Formula & Space group & Case & Functional & Remark & ¹¹⁵In isotropic hyperfine constant [MHz] & ¹¹⁵In anisotropic HF coupling A_aniso (A∥ = A_iso + 2A_aniso) [MHz] \\
\hline
zinc-blende indium monophosphide & - & P_In–N_P pair, charge +1, spin 1/2, about C3v symmetry, nucleus: In with 1 N at 2.21 Å and 3 P at 2.56 to 2.58 Å, 2.21 Å from the atom with the most spin, mean of 3 alike & PBEsol on HSE06 geometries & this charge is never the stable one; the isotropic part lacks core polarization & -133 & -2.22 \\
bixbyite In2O3 & Ia-3 & Mo on In's site next to N on O's site, charge +1, spin 1/2, on the In site with 6 O at a mean 2.19 Å, about C1 symmetry, nucleus: In with 6 O at 2.12 to 2.27 Å, 3.4 Å from the atom with the most spin & DD-PBE0 on HSE06 geometries & the isotropic part lacks core polarization & 200 & 4.34 \\
monoclinic indium gallium zinc oxide & P2/m, #10 & W_Ga, Ga and Zn ordered in rows, charge +1, spin 1, about Cs symmetry, nucleus: In with 6 O at 2.14 to 2.23 Å, 3.69 Å from the atom with the most spin, mean of 2 alike & DD-PBE0 on HSE06 geometries & the isotropic part lacks core polarization & 75.2 & 1.99 \\